{"compound": "ordered Ga₀.₂Al₀.₈Sb(100) slab", "space_group": "Imm2, No. 44", "system": "4.4 Å thick film", "method": "GGA-PBEsol", "ionization energy [eV]": 5.09}
{"compound": "antifluorite lithium oxide(111) slab", "system": "10.5 Å thick film", "method": "HSE06@PBE", "ionization energy [eV]": 5.16}
{"compound": "C", "space_group": "Fd-3m", "system": "(110) surface, 18.9 Å film, hydrogen-capped", "method": "PBE+D3", "ionization energy [eV]": 2.95}
{"compound": "galena (lead sulfide)", "system": "(001) surface, 15.0 Å thick film", "method": "GGA-PBE", "ionization energy [eV]": 4.40, "experiment": "PbS (Fm-3m): ionisation energy 5 eV (photoemission threshold)"}
{"compound": "BiSbTe3", "space_group": "R3m", "system": "sheet, 1 layer", "method": "HSEsol", "remark": "doubtful", "ionization energy [eV]": 5.56}
{"compound": "SiGe", "space_group": "R-3m", "system": "(0001) surface, 12.9 Å film, hydrogen-capped", "method": "DFT-LDA", "ionization energy [eV]": 4.74}
{"compound": "Sn2PtSSe5", "space_group": "Cm", "system": "sheet, 1 layer", "method": "PBE+D3(BJ)", "remark": "doubtful", "ionization energy [eV]": 6.00}
{"compound": "In4Se3S", "space_group": "Pm", "system": "sheet, 2 layers", "method": "r2SCAN+D3(BJ)", "remark": "doubtful", "ionization energy [eV]": 5.95}
{"compound": "hafnium diselenide (HfSe₂)", "system": "2D slab", "method": "DFT-LDA", "ionization energy [eV]": 5.79}
{"compound": "ordered HgSe₀.₅Te₀.₅(110) slab", "space_group": "Pmc2₁, No. 26", "system": "3.9 Å thick film", "method": "r2SCAN+rVV10", "ionization energy [eV]": 5.29}
{"compound": "ScYN2", "system": "(11-20) film, about 8 Å thick, with Bi for the outermost Sc", "method": "r2SCAN meta-GGA", "ionization energy [eV]": 3.15}
{"compound": "ordered Ga₀.₈Al₀.₂P₀.₄As₀.₆(112̄0) slab", "space_group": "R3m, No. 160", "system": "7.9 Å thick film", "method": "HSE06 hybrid DFT", "ionization energy [eV]": 5.60}
{"compound": "cubic NiP2", "space_group": "Pa-3", "system": "(001) surface, 5.4 Å film", "method": "r2SCAN meta-GGA", "ionization energy [eV]": 5.11}
{"compound": "ordered SrHf₀.₅Zr₀.₅O₃(100) slab", "space_group": "I4/m, No. 87", "system": "5.7 Å thick film", "method": "r2SCAN meta-GGA", "ionization energy [eV]": 5.50}
{"compound": "β-indium monoselenide", "system": "2D slab, 2L", "method": "PBE+D3(BJ)", "ionization energy [eV]": 5.66}
{"compound": "ordered PbSe₀.₂Te₀.₈(100) slab", "space_group": "C2/m, No. 12", "system": "6.6 Å thick film", "method": "vdW-DF-cx", "ionization energy [eV]": 4.49}
{"compound": "ordered In₀.₅Ga₀.₅N(112̄0) slab", "space_group": "P3m1, No. 156", "system": "8.4 Å thick film", "method": "GGA-PBEsol", "ionization energy [eV]": 5.46}
{"compound": "ordered HgSbSe₂.₅S₀.₅", "system": "2D slab", "method": "GGA-PBE", "remark": "doubtful", "ionization energy [eV]": 5.55}
{"compound": "zinc orthostannate (Zn₂SnO₄)", "space_group": "Pbam, No. 55", "system": "(010) surface, 4.9 Å thick film", "method": "HSE06@PBE", "ionization energy [eV]": 7.53, "experiment": "Zn2SnO4 (Fd-3m): ionisation energy 7.94 eV"}
{"compound": "arsenic triselenide (As₂Se₃)", "space_group": "P2₁/c, No. 14", "system": "2D slab, 1L nanosheet", "method": "PBE+D3(BJ)", "ionization energy [eV]": 5.24}
{"compound": "In2Ga3PAs4", "space_group": "I-4m2", "system": "(100) surface, 4.1 Å film", "method": "TPSS", "ionization energy [eV]": 5.06}
{"compound": "alpha-SnO", "space_group": "P4/nmm", "system": "sheet, 4 layers", "method": "r2SCAN+rVV10", "ionization energy [eV]": 4.38, "experiment": "SnO (P4/nmm): ionisation energy 4.65 eV (film, p-type, measured in air, photoelectron spectroscopy in air)"}
{"compound": "In₂AlPAs₂(112̄0) slab", "space_group": "P3m1, No. 156", "system": "8.4 Å thick film", "method": "revPBE", "ionization energy [eV]": 5.09}
{"compound": "MgZn₂Se₃(010) slab", "space_group": "Imm2, No. 44", "system": "12.2 Å thick film", "method": "r2SCAN meta-GGA", "ionization energy [eV]": 6.35}